Computed values

1T-TaSe2 in P-3m1, +0.8% uniaxial strain along [11-20]
functional: HSE06+D3(BJ)
DOS near EF (about ±0.2 eV): 0.384 states/eV per atom
mean carrier speed at the Fermi energy: 6.954 10⁵ m/s
energy difference ΔE with respect to the unstrained lattice: 0.654 meV per atom
σ_uniaxial (tensile > 0): 1.313 GPa